SrAlGe, (11-20)-cut slab, about 11 Å thick (on the ordered crystal's own axes) by PBEsol+D3(BJ) => work function φ 3.79 eV
TiTaSi4 (F222), (110) surface, 4.1 Å film by DFT-PBEsol => work function φ 4.19 eV
Pd2GeSi(100) surface (Pmn21, orthorhombic), 5.2 Å film by DFT-r2SCAN => work function φ 4.58 eV
WGeSi, (100) film, about 8 Å thick, with Pt for the outermost Ge by DFT-r2SCAN => work function φ 4.84 eV